Computed values

With DFT-r2SCAN, we obtain for Si on Ge's site in alpha-quartz GeO2 (P3121) (charge 0, C2 symmetry, local vibrational mode: the 9th highest of 10, in a phonon gap) a kinetic energy distribution (KED) fraction for the more strongly contributing of 2 O atoms located 1.63 Å from the defect Si of 0.22, a fractional contribution to the mode's kinetic energy from the smaller contributor of 2 oxygen atoms 1.63 Å from the defect's silicon of 0.22, a kinetic energy distribution (KED) fraction for the more strongly contributing of 2 O atoms located 1.62 Å from the defect Si of 0.17, a fractional contribution to the mode's kinetic energy from the smaller contributor of 2 oxygen atoms 1.62 Å from the defect's silicon of 0.14 and a kinetic energy distribution (KED) fraction for the Si atom in the defect of 0.10.

With DFT-r2SCAN, we obtain for Ga substituting for As near the interface of HfO₂ on GaAs(110) (1.1 Å into the GaAs from interface 1, the upper (110) face of GaAs against HfO2, at a site bonded to 3 Ga + 1 Hf, Fermi level at the VBM of GaAs, against α-Ga and grey As) (remark: one site in one model; not converged with the cell's size; not checked against measurements) an E_f (q = -1) of 2.29 eV and an E_f (q = -2) of 3.08 eV.

Calculations on a W vacancy near the interface of amorphous HfO₂ on monolayer WSe₂ (3.2 Å into the monolayer WSe2 from interface 2, at a site bonded to 6 Se, Fermi level at the VBM of monolayer WSe2, against bcc W) with r2SCAN+rVV10 (remark: one site in one model; not checked against measurements) yield an E_f (q = +1) of 5.40 eV and an E_f (q = 0) of 5.17 eV.

Calculations on the reaction Zr* + 4 F* + NH3(g) → ZrF3(NH2)(g) + HF(g) at the added Zr atom (originally bonded to 6 F) on β-phase ZrF₄(100) with a single added ZrF₄ unit (lateral cell area of 1.54 nm²) with rev-vdW-DF2//r2SCAN+rVV10 (remark: r2SCAN+rVV10 missed its lab check on which materials etch) yield an overall reaction energy per removed atom of 2.56 eV.